Calculated properties

Compound; Space group; System; Method; Remark; Result
α-Al2O3; R-3c; Hf on Al's site next to Zn on Al's site, in its lowest form at each charge; DD-r2SCAN; not checked against measurements; "relaxation volume (charge 0) 15.4 Å³; slope of the formation energy with tensile biaxial strain in the (001) plane (charge 0) -473 meV/%; slope of the formation energy with tensile strain under uniaxial stress along [100] (charge 0) -167 meV/%"
rhombohedral perovskite lanthanum aluminium oxide; -; Ca on the La site complexed with a vacancy on the O sublattice (CaLa–VO), lowest-energy configuration for each charge state; r2SCAN; "rough, as the host's stress is far from linear; the pair may not be bound; not checked against measurements"; "relaxation volume (charge -1, Fermi level at the valence band top) -3.4 Å³; relaxation volume (charge -1, Fermi level at the conduction band bottom) -2.5 Å³; slope of the formation energy with tensile biaxial strain in the (001) plane (charge -1, Fermi level at the valence band top) 81 meV/%; slope of the formation energy with tensile strain under uniaxial stress along [100] (charge -1, Fermi level at the valence band top, minimum over orientations) -29 meV/%; slope of the formation energy with tensile strain under uniaxial stress along [100] (charge -1, Fermi level at the valence band top, maximum over orientations) 42 meV/%"
gallium monophosphide; -; Zn on the Ga site complexed with a vacancy on the P sublattice (ZnGa–VP), lowest-energy configuration for each charge state; r2SCAN; not checked against measurements; "relaxation volume (charge -1, Fermi level at the valence band top) -13.0 Å³; relaxation volume (charge -1, Fermi level at the conduction band bottom) -9.9 Å³; slope of the formation energy with tensile biaxial strain in the (001) plane (charge -1, Fermi level at the valence band top, minimum over orientations) 48 meV/%; slope of the formation energy with tensile biaxial strain in the (001) plane (charge -1, Fermi level at the valence band top, maximum over orientations) 150 meV/%; slope of the formation energy with tensile strain under uniaxial stress along [110] (charge -1, Fermi level at the valence band top, minimum over orientations) 12 meV/%; slope of the formation energy with tensile strain under uniaxial stress along [110] (charge -1, Fermi level at the valence band top, maximum over orientations) 128 meV/%"
α-quartz SiO2; P3221; Mg on Si's site next to interstitial K, in its lowest form at each charge; HSE06; "depends on the cell's size; not checked against measurements"; "relaxation volume (charge -1, Fermi level at the valence band top) 54.7 Å³; relaxation volume (charge -1, Fermi level at the conduction band bottom) 37.9 Å³; slope of the formation energy with tensile biaxial strain in the (001) plane (charge -1, Fermi level at the valence band top) -232 meV/%; slope of the formation energy with tensile strain under uniaxial stress along [100] (charge -1, Fermi level at the valence band top, minimum over orientations) -156 meV/%; slope of the formation energy with tensile strain under uniaxial stress along [100] (charge -1, Fermi level at the valence band top, maximum over orientations) -40 meV/%"
monoclinic hafnium(IV) oxide; P21/c, No. 14; Ba on the Hf site complexed with Li at an interstitial site (Ba_Hf–Li_i), lowest-energy configuration for each charge state; HSE06; not checked against measurements; "relaxation volume (charge -1, Fermi level at the valence band top) 25.2 Å³; relaxation volume (charge -1, Fermi level at the conduction band bottom) 25.1 Å³; slope of the formation energy with tensile biaxial strain in the (001) plane (charge -1, Fermi level at the valence band top) -400 meV/%; slope of the formation energy with tensile strain under uniaxial stress along [100] (charge -1, Fermi level at the valence band top) -186 meV/%"
alpha-quartz germanium(IV) oxide; -; C on the O site complexed with a vacancy on the O sublattice (CO–VO), in the lowest-energy configuration along its migration path; HSE06; "a rival form or path lies close; not checked against measurements"; relaxation volume (charge 0) -1.9 Å³
TiAlN2; I41/amd, No. 141; interstitial S (S_i) diffusion, at the highest saddle of 3D diffusion from the kick-out minimum (S in the N site), S with 2 N, 1 Al and 1 Ti nearest neighbours, displaced Al host atoms; r2SCAN; rough, from a coarse k-mesh; relaxation volume 22.6 Å³
trinickel aluminide; Pm-3m, No. 221; Br at an interstitial site (Br_i), minimum-energy Br site, 6 Ni in the coordination shell, with Ni dislodged from host lattice sites; r2SCAN; "run without spin, though r2SCAN would give the crystal moments; rough, from a coarse k-mesh"; relaxation volume 28.5 Å³
cubic boron monoarsenide; -; Cl at an interstitial site (Cl_i), in the lowest-energy configuration along its migration path; PBEsol; not checked against measurements; "relaxation volume (charge -1, Fermi level at the valence band top) 22.2 Å³; relaxation volume (charge -1, Fermi level at the conduction band bottom) 23.4 Å³"
gallium monoarsenide; -; Be on the Ga site complexed with Te on the As site (BeGa–TeAs), lowest-energy configuration for each charge state; r2SCAN; -; "relaxation volume (charge 0) -0.1 Å³; slope of the formation energy with tensile biaxial strain in the (001) plane (charge 0) 1 meV/%; slope of the formation energy with tensile strain under uniaxial stress along [110] (charge 0, minimum over orientations) -1 meV/%; slope of the formation energy with tensile strain under uniaxial stress along [110] (charge 0, maximum over orientations) 2 meV/%"
m-zirconium(IV) oxide; -; Ca on the Zr site complexed with Nb on the Zr site (CaZr–NbZr), lowest-energy configuration for each charge state; DD-r2SCAN; "the pair may not be bound; not checked against measurements"; "relaxation volume (charge -3, Fermi level at the valence band top) 12.7 Å³; relaxation volume (charge -3, Fermi level at the conduction band bottom) 11.8 Å³"
β-Ga2O3; C2/m; Hf on Ga's site next to interstitial O, in its lowest form at each charge; HSE06; not checked against measurements; "relaxation volume (charge +1, Fermi level at the valence band top) 14.8 Å³; relaxation volume (charge +1, Fermi level at the conduction band bottom) 22.2 Å³; slope of the formation energy with tensile biaxial strain in the (001) plane (charge +1, Fermi level at the valence band top) -213 meV/%; slope of the formation energy with tensile strain under uniaxial stress along [100] (charge +1, Fermi level at the valence band top) -25 meV/%"
aluminium nitride; -; Zn on the Al site complexed with Zr on the Al site (ZnAl–ZrAl), lowest-energy configuration for each charge state; r2SCAN; not checked against measurements; "relaxation volume (charge -1, Fermi level at the valence band top) 13.2 Å³; relaxation volume (charge -1, Fermi level at the conduction band bottom) 6.4 Å³; slope of the formation energy with tensile biaxial strain in the (001) plane (charge -1, Fermi level at the valence band top) -466 meV/%; slope of the formation energy with tensile strain under uniaxial stress along [100] (charge -1, Fermi level at the valence band top, minimum over orientations) -172 meV/%; slope of the formation energy with tensile strain under uniaxial stress along [100] (charge -1, Fermi level at the valence band top, maximum over orientations) -156 meV/%"
germanium; -; Al-vacancy complex (AlGe–VGe), lowest-energy configuration for each charge state; r2SCAN; -; "relaxation volume (charge -2, Fermi level at the valence band top) -27.0 Å³; relaxation volume (charge -2, Fermi level at the conduction band bottom) -41.9 Å³; slope of the formation energy with tensile biaxial strain in the (001) plane (charge -2, Fermi level at the valence band top, minimum over orientations) 134 meV/%; slope of the formation energy with tensile biaxial strain in the (001) plane (charge -2, Fermi level at the valence band top, maximum over orientations) 169 meV/%; slope of the formation energy with tensile strain under uniaxial stress along [110] (charge -2, Fermi level at the valence band top, minimum over orientations) -18 meV/%; slope of the formation energy with tensile strain under uniaxial stress along [110] (charge -2, Fermi level at the valence band top, maximum over orientations) 149 meV/%"
α-titanium; P63/mmc, No. 194; Pd-vacancy complex (PdTi–VTi), in the lowest-energy configuration along its migration path; r2SCAN; "a rival form or path lies close; the same calculation in PBEsol missed its lab check"; relaxation volume -9.5 Å³
hexagonal La2O3; P-3m1; Be on La's site next to a vacancy of La, in the lowest form on its migration path; r2SCAN; "the pair may not be bound; a rival form or path lies close; an unsure charge correction; not checked against measurements"; "relaxation volume (charge -4, Fermi level at the valence band top) 0.7 Å³; relaxation volume (charge -4, Fermi level at the conduction band bottom) -0.5 Å³"
4H-carborundum; P63mc, No. 186; Al on the Si site complexed with vanadium on the Si site, lowest-energy configuration for each charge state; DD-r2SCAN; not checked against measurements; "relaxation volume (charge -1, Fermi level at the valence band top) 7.6 Å³; relaxation volume (charge -1, Fermi level at the conduction band bottom) 7.1 Å³; slope of the formation energy with tensile biaxial strain in the (001) plane (charge -1, Fermi level at the valence band top) -207 meV/%; slope of the formation energy with tensile strain under uniaxial stress along [100] (charge -1, Fermi level at the valence band top, minimum over orientations) -87 meV/%; slope of the formation energy with tensile strain under uniaxial stress along [100] (charge -1, Fermi level at the valence band top, maximum over orientations) -72 meV/%"
bixbyite diindium trioxide; Ia-3, No. 206; Si on the In site complexed with Si on the In site (SiIn–SiIn), lowest-energy configuration for each charge state; DD-r2SCAN; not checked against measurements; "relaxation volume (charge +2, Fermi level at the valence band top) -17.6 Å³; relaxation volume (charge +2, Fermi level at the conduction band bottom) -6.2 Å³; slope of the formation energy with tensile biaxial strain in the (001) plane (charge +2, Fermi level at the valence band top, minimum over orientations) 86 meV/%; slope of the formation energy with tensile biaxial strain in the (001) plane (charge +2, Fermi level at the valence band top, maximum over orientations) 306 meV/%; slope of the formation energy with tensile strain under uniaxial stress along [110] (charge +2, Fermi level at the valence band top, minimum over orientations) -32 meV/%; slope of the formation energy with tensile strain under uniaxial stress along [110] (charge +2, Fermi level at the valence band top, maximum over orientations) 131 meV/%"
rutile tin(IV) oxide; -; S on the O site (SO), lowest-energy configuration for each charge state; DD-r2SCAN; not checked against measurements; "relaxation volume (charge 0) 12.7 Å³; slope of the formation energy with tensile biaxial strain in the (001) plane (charge 0) -221 meV/%; slope of the formation energy with tensile strain under uniaxial stress along [100] (charge 0, minimum over orientations) -67 meV/%; slope of the formation energy with tensile strain under uniaxial stress along [100] (charge 0, maximum over orientations) -21 meV/%"
diamond cubic Si; Fd-3m; Au on Si's site next to In on Si's site, in its lowest form at each charge; HSE06; -; "relaxation volume (charge -1, Fermi level at the valence band top) 14.2 Å³; relaxation volume (charge -1, Fermi level at the conduction band bottom) 17.0 Å³; slope of the formation energy with tensile biaxial strain in the (001) plane (charge -1, Fermi level at the valence band top, minimum over orientations) -148 meV/%; slope of the formation energy with tensile biaxial strain in the (001) plane (charge -1, Fermi level at the valence band top, maximum over orientations) -89 meV/%; slope of the formation energy with tensile strain under uniaxial stress along [110] (charge -1, Fermi level at the valence band top, minimum over orientations) -151 meV/%; slope of the formation energy with tensile strain under uniaxial stress along [110] (charge -1, Fermi level at the valence band top, maximum over orientations) 13 meV/%"
indium monophosphide; -; As on the P site complexed with a vacancy on the P sublattice (AsP–VP), in the lowest-energy configuration along its migration path; HSE06; "a rival form or path lies close; the same calculation in r2SCAN missed its lab check"; "relaxation volume (charge -1, Fermi level at the valence band top) -19.7 Å³; relaxation volume (charge -1, Fermi level at the conduction band bottom) -33.9 Å³"
gallium mononitride; -; Be on the Ga site complexed with a vacancy on the Ga sublattice (BeGa–VGa), lowest-energy configuration for each charge state; HSE06; not checked against measurements; "relaxation volume (charge -2, Fermi level at the valence band top) -3.1 Å³; relaxation volume (charge -2, Fermi level at the conduction band bottom) -15.3 Å³; slope of the formation energy with tensile biaxial strain in the (001) plane (charge -2, Fermi level at the valence band top) 105 meV/%; slope of the formation energy with tensile strain under uniaxial stress along [100] (charge -2, Fermi level at the valence band top, minimum over orientations) 16 meV/%; slope of the formation energy with tensile strain under uniaxial stress along [100] (charge -2, Fermi level at the valence band top, maximum over orientations) 47 meV/%"
cuprite red copper oxide; -; K at an interstitial site (K_i), in the lowest-energy configuration along its migration path; r2SCAN; "a rival form or path lies close; not checked against measurements"; "relaxation volume (charge +1, Fermi level at the valence band top) 18.4 Å³; relaxation volume (charge +1, Fermi level at the conduction band bottom) 21.3 Å³"
moly disilicide; I4/mmm, No. 139; interstitial Si (Si_i), interstitial void site, not a split interstitial, lowest-energy configuration found; r2SCAN; -; relaxation volume (300-site supercell) 18.8 Å³
cubic Y2O3; Ia-3; Ca on Y's site next to Zr on Y's site, in its lowest form at each charge; HSEsol; not checked against measurements; "relaxation volume (charge -1, Fermi level at the valence band top) -2.6 Å³; relaxation volume (charge -1, Fermi level at the conduction band bottom) -6.9 Å³"
hafnon (hafnium(IV) silicate); -; Fe on the Hf site (FeHf), lowest-energy configuration for each charge state; DD-r2SCAN; "the spin is unsure; not checked against measurements"; relaxation volume (charge 0) -2.2 Å³
theta-tantalum(III) nitride; -; Re on the Ta site complexed with a vacancy on the Ta sublattice (ReTa–VTa), in the lowest-energy configuration along its migration path; RPBE; "a rival form or path lies close; not checked against measurements"; relaxation volume -6.3 Å³
hafnium zirconate; Pc, No. 7; F on the O site complexed with Y on the Hf site (FO–YHf), atomically ordered alloy, global-minimum geometry for each charge state q; DD-r2SCAN; not checked against measurements; "relaxation volume (charge -2, Fermi level at the valence band top) 11.6 Å³; relaxation volume (charge -2, Fermi level at the conduction band bottom) 7.3 Å³; slope of the formation energy with tensile biaxial strain in the (001) plane (charge -2, Fermi level at the valence band top) -117 meV/%; slope of the formation energy with tensile strain under uniaxial stress along [100] (charge -2, Fermi level at the valence band top) 13 meV/%"
boron nitride; F-43m, No. 216; Mg on the B site complexed with a vacancy on the N sublattice (MgB–VN), lowest-energy configuration for each charge state; HSE06; not checked against measurements; "relaxation volume (charge +1, Fermi level at the valence band top) 7.7 Å³; relaxation volume (charge +1, Fermi level at the conduction band bottom) 8.2 Å³; slope of the formation energy with tensile biaxial strain in the (001) plane (charge +1, Fermi level at the valence band top) -302 meV/%; slope of the formation energy with tensile strain under uniaxial stress along [110] (charge +1, Fermi level at the valence band top, minimum over orientations) -190 meV/%; slope of the formation energy with tensile strain under uniaxial stress along [110] (charge +1, Fermi level at the valence band top, maximum over orientations) -115 meV/%"
zirconium(IV) silicate; I41/amd, No. 141; H at an interstitial site (H_i), in the lowest-energy configuration along its migration path; PBEsol; not checked against measurements; "relaxation volume (charge -1, Fermi level at the valence band top) 3.0 Å³; relaxation volume (charge -1, Fermi level at the conduction band bottom) -1.2 Å³"
dinickel silicide; Pnma, No. 62; S at an interstitial site (S_i), alternative low-energy site, S coordinated by 4 Ni and 2 Si, host Si displaced off lattice sites, 1.04 Å from the nearest ideal Si site; r2SCAN; rough, from a coarse k-mesh; relaxation volume 21.4 Å³
aluminium; Fm-3m, No. 225; interstitial I (I_i) diffusion, at rest: I in an Al site, Al expelled, highest 3D-diffusion saddle, I with 6 Al neighbours, host Al off lattice sites; r2SCAN; rough, from a coarse k-mesh; relaxation volume 52.0 Å³